| compound | system | theory | remark | result |
|---|---|---|---|---|
| gallium zinc oxide (amorphous, 5 Ga per 1 Zn) | O atom (of a hydroxyl; neighbours Ga at 1.90 Å (which has 4 O), Ga at 1.91 Å (4 O); H at 0.973 Å; 0.97 Å from the defect) at an O vacancy holding two H (charge +2; as one H on metal and a hydroxyl; the missing O was bonded to 2 Ga and 1 Zn; nearest metals Ga at 1.8 Å, Ga at 2.1 Å, Zn at 2.5 Å, Ga at 2.9 Å and Ga at 3.1 Å) | r2SCAN | such values missed their lab check; a learned potential made the glass | C_Q(¹⁷O) 7.10 MHz; EFG asymmetry parameter η 0.73 |
| a-InGaZnO (In:Ga:Zn = 3:2:1) | O atom (bonded to 3 In and 1 Ga; 3.86 Å from the defect) at interstitial H (charge +1; as a hydroxyl; nearest metals Ga at 2.5 Å, In at 2.7 Å, Zn at 2.8 Å, Ga at 3.1 Å and In at 3.1 Å) | LAK on r2SCAN geometries | such values missed their lab check; a learned potential made the glass; includes a lasting rearrangement of the glass | C_Q(¹⁷O) 2.98 MHz |
| a-InGaZnO (In:Ga:Zn = 5:1:3) | O atom (bonded to 1 In and 3 Zn; 2.81 Å from the defect) at an O vacancy holding one H (charge -1; as H on metal; the missing O was bonded to 3 In and 1 Zn; nearest metals In at 2.0 Å, In at 2.0 Å, Zn at 2.3 Å, In at 2.5 Å and In at 3.7 Å) | r2SCAN | such values missed their lab check; a learned potential made the glass; it may ionize in a larger cell; metals trap two of the electrons, and in HSE06 such forms are almost never as stable as charge +1 | C_Q(¹⁷O) 2.66 MHz; EFG asymmetry parameter η 0.35 |
| indium gallium oxide (amorphous, 1 In per 1 Ga) | O atom (bonded to 4 In; 2.93 Å from the defect) at two interstitial H from a split H2 (charge 0; as one H on metal and a hydroxyl; the metals nearest to either H are In at 1.8 Å, Ga at 2.3 Å, In at 2.7 Å, In at 2.7 Å and In at 2.8 Å) | HSE06 on r2SCAN geometries | such values missed their lab check; a learned potential made the glass; the sign means little, as η is near 1 | C_Q(¹⁷O) -1.79 MHz |
| a-InGaZnO (In:Ga:Zn = 1:3:6) | O atom (bonded to 2 Ga and 1 Zn; 2.81 Å from the defect) at an O vacancy (charge +2; the missing O was bonded to 2 Ga and 2 Zn; nearest metals Zn at 2.1 Å, Ga at 2.5 Å, Zn at 2.5 Å, Ga at 3.3 Å and Ga at 3.3 Å) | HSE06 on r2SCAN geometries | such values missed their lab check; a learned potential made the glass; includes a lasting rearrangement of the glass | C_Q(¹⁷O) 4.89 MHz |
| gallium zinc oxide (amorphous, 1 Ga per 1 Zn) | O atom (bonded to 2 Ga and 1 Zn; 3.41 Å from the defect) at an O vacancy (charge +2; the missing O was bonded to 4 Zn; nearest metals Zn at 1.8 Å, Zn at 2.1 Å, Zn at 2.4 Å, Zn at 2.5 Å and Ga at 3.0 Å) | LAK on r2SCAN geometries | such values missed their lab check; a learned potential made the glass | C_Q(¹⁷O) 4.83 MHz |
| amorphous In-Ga oxide (In:Ga = 1:5) | O atom (bonded to 1 In and 2 Ga; to 3 Ga without the defect; 2.58 Å from the defect) at an O vacancy (charge +2; the missing O was bonded to 1 In and 2 Ga; nearest metals Ga at 2.1 Å, Ga at 2.4 Å, In at 2.5 Å, Ga at 3.6 Å and Ga at 3.6 Å) | LAK on r2SCAN geometries | such values missed their lab check; a learned potential made the glass; includes a lasting rearrangement of the glass | C_Q(¹⁷O) -5.74 MHz |
| amorphous In-Zn oxide (In:Zn = 5:1) | O atom (bonded to 3 In and 1 Zn; 2.93 Å from the defect) at an O vacancy (charge 0; the missing O was bonded to 4 In; nearest metals In at 1.9 Å, In at 1.9 Å, In at 2.3 Å, In at 2.4 Å and In at 3.8 Å) | HSE06 on r2SCAN geometries | such values missed their lab check; a learned potential made the glass; it may ionize in a larger cell | C_Q(¹⁷O) 2.75 MHz |
| a-InGaZnO (In:Ga:Zn = 2:3:1) | O atom (bonded to 1 In, 1 Ga and 2 Zn at 1.94 to 2.27 Å), quenched structure 6, no defects | r2SCAN with semicore states | such values missed their lab check; a learned potential made the glass; the sign means little, as η is near 1 | C_Q(¹⁷O) -1.69 MHz |
| InGaZnO<sub>4</sub> in the amorphous state | O atom (bonded to 1 In, 1 Ga and 1 Zn; 2.80 Å from the defect) at an O vacancy with one H 2.6 Å away (charge -1; as H on metal; the missing O was bonded to 1 In, 1 Ga and 1 Zn; the metals nearest to the vacant site are In at 1.5 Å, Ga at 1.6 Å, Ga at 2.6 Å, Ga at 3.5 Å and Ga at 3.6 Å) | r2SCAN | such values missed their lab check; a learned potential made the glass; the structure isn't a minimum in HSE06; metals trap two of the electrons, and in HSE06 such forms are almost never as stable as charge +1; the sign means little, as η is near 1 | C_Q(¹⁷O) 4.11 MHz; EFG asymmetry parameter η 0.98 |
| amorphous In-Zn oxide (In:Zn = 1:3) | O atom (bonded to 2 In and 2 Zn; 3.09 Å from the defect) at an O vacancy with one H 4.1 Å away (charge -1; as H on metal; the missing O was bonded to 1 In and 3 Zn; the metals nearest to the vacant site are In at 1.4 Å, Zn at 1.8 Å, Zn at 2.1 Å, Zn at 2.7 Å and Zn at 3.3 Å) | LAK on r2SCAN geometries | such values missed their lab check; a learned potential made the glass; it may ionize in a larger cell; metals trap two of the electrons, and in HSE06 such forms are almost never as stable as charge +1; the sign means little, as η is near 1 | C_Q(¹⁷O) 1.44 MHz |
| a-InGaZnO (In:Ga:Zn = 4:2:3) | O atom (bonded to 2 In and 2 Zn; 3.57 Å from the defect) at an O vacancy with one H 3.4 Å away (charge -1; as H on metal; the missing O was bonded to 1 In, 1 Ga and 2 Zn; the metals nearest to the vacant site are In at 1.4 Å, In at 2.1 Å, In at 2.1 Å, Zn at 3.0 Å and Ga at 3.4 Å) | LAK on r2SCAN geometries | such values missed their lab check; a learned potential made the glass; metals trap two of the electrons, and in HSE06 such forms are almost never as stable as charge +1 | C_Q(¹⁷O) -3.01 MHz |
| indium zinc oxide (amorphous, 1 In per 2 Zn) | O atom (bonded to 1 In and 3 Zn; 3.16 Å from the defect) at an O vacancy (charge +2; the missing O was bonded to 1 In and 3 Zn; nearest metals Zn at 2.5 Å, In at 2.8 Å, Zn at 2.9 Å, Zn at 3.0 Å and Zn at 3.1 Å) | LAK on r2SCAN geometries | such values missed their lab check; a learned potential made the glass | C_Q(¹⁷O) 1.88 MHz |
| indium gallium oxide (amorphous, 1 In per 2 Ga) | O atom (bonded to 3 Ga; 3.83 Å from the defect) at interstitial H (charge +1; as a hydroxyl; nearest metals Ga at 2.3 Å, Ga at 2.4 Å, In at 2.5 Å, Ga at 3.0 Å and In at 3.0 Å) | LAK on r2SCAN geometries | such values missed their lab check; a learned potential made the glass | C_Q(¹⁷O) 5.84 MHz |
| a-InGaZnO (In:Ga:Zn = 2:1:2) | O atom (bonded to 1 In, 1 Ga and 2 Zn; 2.72 Å from the defect) at interstitial H (charge -1; as H on metal; nearest metals Zn at 1.7 Å, Ga at 2.0 Å, Zn at 2.0 Å, Ga at 3.1 Å and Zn at 3.2 Å) | HSE06 on r2SCAN geometries | such values missed their lab check; a learned potential made the glass; usually not the lowest form at this charge | C_Q(¹⁷O) -2.82 MHz |
| indium gallium oxide (amorphous, 2 In per 1 Ga) | O atom (bonded to 3 In and 1 Ga; 3.28 Å from the defect) at an O vacancy (charge 0; the missing O was bonded to 3 In; nearest metals In at 1.7 Å, In at 2.0 Å, In at 2.2 Å, In at 3.2 Å and In at 3.3 Å) | HSE06 on r2SCAN geometries | such values missed their lab check; a learned potential made the glass | C_Q(¹⁷O) 3.55 MHz |